DFT results

When solid-phase AsF₅ (molecular crystal, space group P63/mmc, 2 formula units per primitive cell) is calculated with PBE0-D4//rev-vdW-DF2 (remark: the same calculation in rev-vdW-DF2 missed its lab check on differences between like compounds), the static sublimation energy (no vibrations) is 38.2 kJ/mol, the sublimation enthalpy at 298 K is 33.2 kJ/mol and the D4 dispersion part of the static sublimation energy is 35.7 kJ/mol.
When the N_O defect in β-gallium(III) oxide (charge 0, spin 1/2, on the O site with 3 Ga at a mean 1.87 Å, about Cs symmetry, nucleus: O with 3 Ga at 1.84 to 1.95 Å, 2.99 Å from the atom with the most spin, mean of 2 alike) is calculated with HSE06 hybrid DFT, the isotropic ¹⁷O hyperfine coupling a is -1.25 MHz, the axial ¹⁷O hyperfine coupling b (A∥ = a + 2b) is -2.05 MHz, the quadrupole coupling eQVzz/h of ¹⁷O is 5.23 MHz, the field-gradient asymmetry η is 0.38, the net spin on the atom (in its Voronoi cell) is 0.009 electrons and the net p spin on the atom (in its PAW sphere) is 0.009 electrons.
When SiF/RuSi(110), CsCl-type, Ru/Si-terminated surface (0.97 nm² cell) is calculated with r2SCAN+rVV10//rev-vdW-DF2 (remark: not checked against measurements; the surface itself rearranges; at best metastable in rev-vdW-DF2; a forced packing, past saturation), the mean formation energy per adsorbate (15.4 per nm², against HF(g), SiH4(g) and H2(g)) is -0.99 eV.
When the reaction [C2H2N3]* + Ru(EtCp)2 → EtCp* + [C2H2N3]Ru(EtCp) (Ru(EtCp)2 = bis(ethylcyclopentadienyl)ruthenium) at a full inhibitor layer of 1,2,4-triazole (bound by triazole + OH* → C2H2N3* + H2O; 3.4 per nm²) on amorphous SiO₂ with 4.1 OH/nm² (1.45 nm² cell) is calculated with r2SCAN+rVV10 (remark: not checked against measurements; one patch of a glass that a learned potential made; the slab has a lower form), the reaction energy (from the separated reactants to the separated products) is 2.43 eV.
When the Mo_Al defect in monoclinic ordered Sc₀.₁₂₅Al₀.₈₇₅N (Cm) (an ordered alloy, on the 2a site with 4 N neighbours at a mean 1.91 Å) is calculated with DD-RSH-CAM, the highest stable charge is 3 e.
We ran DFT-LDA on perovskite-phase CaTiO₃ with La occupying 6 of the Ca sites and Al occupying 6 of the Ti sites in 8 formula units (one quasi-random cell, stress-free, space group Amm2, pseudocubic axes a ≤ b ≤ c, single domain at 0 K and fixed strain) (remark: not checked against measurements; r2SCAN+rVV10 overestimates undoped CaTiO3's permittivity) and found that its permittivity between fields of ±1 MV/cm (along a) is 37.2, its polarization induced by 1 MV/cm (along a) is 3.20 μC/cm² and its energy density stored at 1 MV/cm (along a) is 1.61 J/cm³.
We ran rev-vdW-DF2 on Mo(CH3C(CH2)(CH3)N)((CH3)3CN)(N(CH3)2)2 adsorbed on Si-terminated tetragonal MoSi2(112) (remark: this method missed its lab check) and found that its formation energy (against Mo(s), CH4(g), NH3(g) and H2(g)) is 7.51 eV.
We ran r2SCAN + dilute-defect thermodynamics on VSi2 (P6222) (0.2 at.% excess Si) (remark: this method missed its lab check on diffusion in compounds; a lower path may exist; uses lower magnetic states in which it wasn't relaxed) and found that its effective activation energy at 300 °C of diffusion by the V vacancy, formation plus migration (along c) is 4.76 eV and its effective activation energy at 300 °C of diffusion by the Si antisite-vacancy pair, formation plus migration (along c) is 4.60 eV.